Calculated properties

compound, symmetry, system, method, remark, result
YSi2, P6/mmm, "Ag substituting for Y, 1 in 8", GGA-PBEsol, -, DOS near E_F (about ±0.4 eV) 0.486 states/eV per atom
Mo4Cr2S4AsSe7, Pm, close pair, MACE-MPA-0 (machine-learned potential), doubtful: it includes the strain energy of another functional's geometry, binding energy E_b of the defect pair (negative for attraction) -0.352 eV
Sc5P4O, I4, "vanadium substitutional on scandium (13-fold site), 1 in 15", r²SCAN, -, DOS near E_F (about ±0.4 eV) 0.204 states/eV per atom; near-E_F spin polarization 10.74 %; net μ_spin per cell 2.447 Bohr magnetons; largest on-site spin moment 2.173 Bohr magnetons
BaSe2S, P-42_1m, "(100) slab, 14.1 Å film", HSE03, -, theoretical VBM–CBM gap 1.72 eV
Hf2IrSi2, Immm, "(100) slab, 7.5 Å film", HSE12+SOC, -, DOS near E_F (about ±0.2 eV) 0.469 states/eV per atom
WMoSTe3, P3m1, "P substituting for S (next to 3 Mo), 1 in 6", HSE, doubtful: it includes the strain energy of another functional's geometry, ΔE_sub 1.30 eV
NiCdF6, R-3, -, GGA-PBEsol, doubtful: two programs disagree under PBEsol, spectral reflectance at 589 nm 18.29 %; n at 589 nm 2.295; imaginary refractive index (589 nm) 0.614
AgCu5, Amm2, "(010) slab, 5.3 Å film", HISS, -, theoretical VBM–CBM gap 0.00 eV